r2SCAN+D3(BJ) gives GePSe (C2/m) a density of 4.286 g/cm³, a mean distance to the nearest neighbour of 2.318 Å, a lattice constant a of 11.59 Å, a lattice constant b of 3.708 Å, a lattice constant c of 6.620 Å and a β of the conventional cell of 95.90 °.
DFT (r2SCAN) gives Al3Tl2P3S3 (Pmm2) a density of 4.298 g/cm³, a mean distance to the nearest neighbour of 2.346 Å, a lattice constant a of 3.936 Å, a lattice constant b of 12.09 Å, a lattice constant c of 5.511 Å and a mean distance from the Tl site to its 4 nearest neighbours of 2.570 Å.
DFT (r2SCAN) predicts that Ru2Y2O7 (Fd-3m) (-0.5% uniaxial strain along [001]) has a density of 6.239 g/cm³, a mean distance to the nearest neighbour of 2.055 Å, a shortest distance from Y to its first shell of neighbours of 2.199 Å, a longest distance from Y to its first shell of neighbours of 2.442 Å and a mean transverse strain of 0.151 %.
DFT (PBEsol) gives MnH2 (Fm-3m) a density of 5.513 g/cm³, a mean distance to the nearest neighbour of 1.773 Å, a lattice constant a of 4.094 Å and a mean distance from the Mn site to its 6 nearest neighbours of 1.773 Å.